Computed values

Task: estimate the rev-vdW-DF2 result for the band of the Ge-O stretch of OH bonded to Ge (4 modes per cell) on Ge(100)-(2×1) with coadsorbed OH and H (one pair per dimer, all OH along one edge of the dimer row) (cell area 1.3 nm²).
Answer: mean length of the stretching bonds 1.823 Å

Task: estimate the vdW-DF2 result for trimethylsilyldimethylamine adsorbed on unpassivated copper (100) (molecular adsorption, coverage 0.99 nm⁻²) (remark: the same calculation in r2SCAN+rVV10 missed its lab check).
Answer: adsorption energy (negative if bound) -0.61 eV

Task: estimate the r2SCAN result for the Σ41 (910)[001] symmetric tilt grain boundary in bcc Mo (remark: may depend on the cell's size).
Answer: shortest Mo-Mo distance 2.56 Å

Q: What does r2SCAN+rVV10 give for one Ar atom in amorphous Nb2O5 network (energetically preferred site in one glass model, centered 2.98 Å from the nearest atom of the unperturbed network, closest approach Ar–O at 3.15 Å) (remark: not checked against measurements; a learned potential made the glass; bonds of the glass change)?
A: The solution energy (from the free gas, negative if bound) is -0.29 eV and the zero-point correction to the solution energy is 0.01 eV.

Q: What does r2SCAN give for S substituting for Al at the Σ5 (310)[001] symmetric tilt grain boundary in θ-CuAl2 (substituting on the most open Al site, one solute atom per 0.91 nm²) (remark: not checked against measurements)?
A: The segregation energy from a substitutional site in bulk CuAl2 (negative if bound) is -1.02 eV.

Q: What does CCSD(T)//ωB97X-D3(BJ) give for the gas-phase dissociative ionization e⁻ + Ge(O)Me → GeO + CH3⁺ + 2 e⁻ (remark: not checked against measurements)?
A: The thermochemical threshold energy at 0 K is 10.26 eV.

Q: What does optB88-vdW//rev-vdW-DF2 give for *AlCl4 → *AlCl3 + *Cl on the Al/Ni-terminated NiAl(110) facet (remark: this method puts whole depositions too far uphill)?
A: The reaction energy (each species adsorbed separately) is -0.30 eV.

Q: What does r2SCAN ΔSCF on r2SCAN+rVV10 geometries give for an F atom (in CHF2; bonded to C; one of 2 alike) of reacted CF2 (turned into CHF2 (with H from the slab, on Si)) on hydrogen-passivated Si(100)-2×1 surface with a single H on every dimer atom (areal coverage of 0.85 per square nanometer) (remark: other products may be lower)?
A: The core-level F 1s binding energy (from the vacuum level of the adsorbate-free surface, calibrated to one measured line) is 691.27 eV.

Task: estimate the HSE06 on r2SCAN geometries result for a Zn atom (neighbours O at 1.99, 1.99, 2.00 and 2.05 Å; H at 1.96 Å; nearest metal Ga at 2.77 Å; 1.96 Å from the defect) at an O vacancy holding two H (charge +1; as two H on metals; the missing O was bonded to 4 Zn; nearest metals Zn at 1.8 Å, Zn at 1.9 Å, Zn at 1.9 Å, Zn at 2.1 Å and Ga at 3.5 Å) in amorphous multicomponent oxide with In, Ga and Zn cations in a mole ratio of 5:1:6 (remark: a learned potential made the glass; the structure isn't a minimum in HSE06; this form is never the stable one in HSE06).
Answer: net s spin on the atom (in its PAW sphere) -0.002 electrons, net p spin on the atom (in its PAW sphere) 0.003 electrons and net d spin on the atom (in its PAW sphere) 0.017 electrons

Task: estimate the PBEsol ΔSCF on r2SCAN geometries result for hafnium-site arsenic in monoclinic HfO2 (charge +1, atom: O with 3 Hf at 2.04 to 2.09 Å, 2.9 Å from the defect) (remark: such values missed their lab check).
Answer: core-level O 1s binding-energy shift (relative to the same site in the perfect crystal) -0.52 eV and core-level O 1s binding-energy shift (relative to the mean over O's sites in the perfect crystal) -0.28 eV

Task: estimate the ωB97M-V//ωB97X-D3(BJ) result for gaseous TiCp(OH)2 (name: (cyclopentadienyl)dihydroxotitanium) (remark: not checked against measurements; a ground state's spin is unsure).
Answer: adiabatic electron affinity 0.01 eV and anion vertical detachment energy 0.62 eV

Q: What does transition-state theory on r2SCAN+rVV10 give for the reaction O-H* + MoO2Cl2 → O-MoO2Cl* + HCl at a full inhibitor layer of pyridine (bound by pyridine → pyridine*; 2.1 per nm²), less one molecule per cell, on amorphous SiO2 surface with an OH density of 4.1 nm⁻² (cell footprint 1.45 nm², gas pressure set to 10 Pa) (remark: not checked against measurements; one patch of a glass that a learned potential made; the slab has a lower form; with estimated vibrations)?
A: The log10 of the net rate per site in s⁻¹, ignoring competing reactions (250 °C) is 0.8, the log10 of the net rate per site in s⁻¹, ignoring competing reactions (400 °C) is 0.5 and the log10 of the net rate per site in s⁻¹, ignoring competing reactions (550 °C) is 0.4.

Q: What does transition-state theory on optB88-vdW//r2SCAN+rVV10 give for isopropoxodimethylaluminium adsorbed on a full inhibitor layer of acetic acid (bound by AcOH → C2H3O2* + ½ H2; 7.4 per nm²) on clean (110) surface of tungsten (cell footprint 1.48 nm², gas pressure set to 10 Pa) (remark: not checked against measurements; with estimated vibrations)?
A: The log10 of the equilibrium fractional coverage by the intact molecule, ignoring reactions (250 °C) is -1.1.

Q: What does rev-vdW-DF2 give for Rh(acac)(CO)2 adsorbed on Rh(111) precovered with 10.2 O per nm² (1.57 nm² cell, acac: acetylacetonate)?
A: The longest C-C bond length within the adsorbate is 1.50 Å, the Rh-O bond length within the adsorbate is 2.03 Å, the longest C-O bond length within the adsorbate is 1.29 Å and the Rh-C bond length within the adsorbate is 1.86 Å.

Q: What does r2SCAN give for an O atom (neighbours Ga at 1.85 Å (which has 4 O), In at 2.18 Å (6 O), In at 2.26 Å (6 O), In at 2.64 Å (4 O); 2.97 Å from the defect) at an O vacancy (charge +1; the missing O was bonded to 2 In and 1 Ga; nearest metals In at 1.9 Å, In at 2.0 Å, Ga at 2.6 Å, Ga at 2.7 Å and In at 3.5 Å) in amorphous InGaZnO4 (remark: a learned potential made the glass)?
A: The net s spin on the atom (in its PAW sphere) is 0.004 electrons and the net p spin on the atom (in its PAW sphere) is 0.037 electrons.

Q: What does r2SCAN give for wurtzite AlN with Y on 16.7% of the cation sites ((0001) film at -3% biaxial strain, one quasi-random Al40Y8N48 cell) (remark: not checked against measurements)?
A: The lattice constant a is 3.131 Å and the lattice constant c is 5.202 Å.

Q: What does ωB97M-V//ωB97X-D3(BJ) give for dissociative electron capture by gaseous PtCl2(CO)2 to give PtCl(CO)2 + Cl⁻ (remark: not checked against measurements)?
A: The thermochemical threshold energy at 0 K is -0.26 eV.

Task: estimate the r2SCAN result for carbon-site manganese in 4H-SiC (polytype 4H, k site, charge state +2, 3 unpaired e⁻, off-site relaxation to Mn_i-V_C-like configuration).
Answer: distance from Mn to Si (the 4th nearest Si among the neighbors of Mn and of its starting site) 3.32 Å and stretching force constant between Mn and Si (the 4th nearest Si among the neighbors of Mn and of its starting site) -1.2 eV/Å²

Task: estimate the LDA result for Hf0.5Zr0.5O2, tetragonal, S.G. P42/nmc, cation sites 3.12% Gd and 3.12% Ta (zero stress, one Hf15Zr15GdTaO64 special quasirandom structure (SQS)) (remark: the same calculation in r2SCAN+rVV10 missed its lab check).
Answer: energy relative to the polar Pca21 phase 34.4 meV per formula unit

Task: estimate the ωB97X-D3(BJ) result for gaseous Ti(SiH2CH3)Cl3.
Answer: dipole moment 1.34 D

Task: estimate the B2GP-PLYP-D3(BJ)//ωB97X-D3(BJ) result for the gas-phase dissociative electron attachment e⁻ + FeCp(SiH3)(CO)2 → FeCp(CO)2 + SiH3⁻ (remark: not checked against measurements; the double hybrid and the other functionals disagree; spin-contaminated).
Answer: thermochemical threshold energy at 0 K 2.19 eV

Q: What does r2SCAN give for the hafnium–hydrogen complex (Hf_Al–H_i) in alpha-Al2O3 in R-3c, no. 167 (charge 0, C3 symmetry, local vibrational mode: the 2nd highest of 2, 2-fold degenerate)?
A: The harmonic wavenumber is 1241 cm-1 and the harmonic wavenumber (D in place of the defect's H) is 913 cm-1.

Task: estimate the PBE0-D3(BJ)//ωB97X-D3(BJ) result for the gas-phase ion-pair formation e⁻ + Ti(NH2)(NMe2) → Ti(NH2)⁺ + NMe2⁻ + e⁻ (remark: not checked against measurements; a structure keeps a stray imaginary mode).
Answer: thermochemical threshold energy at 0 K 9.34 eV

Task: estimate the transition-state theory on optB88-vdW//r2SCAN+rVV10 (no better than guessing on published processes) result for the initial uptake of tetrakis(dimethylamido)hafnium after the inhibitor (dimethylamino)trimethylsilane (100 Pa; a full layer wherever it stays) on bare W(110) versus amorphous Si3N4 with 4.3 F and 4.3 NH per nm² (precursor at 10 Pa) (remark: r2SCAN+rVV10 missed its lab check on sticking probabilities; first steps on ideal surfaces, not a film's selectivity; one patch of a glass that a learned potential made; the slab has a lower form; this approach missed its lab check on selectivity; uptake on W(110) may be too high).
Answer: log10 of the uptake rate on W(110) over that on fluorinated Si3N4 (150 °C) -10.7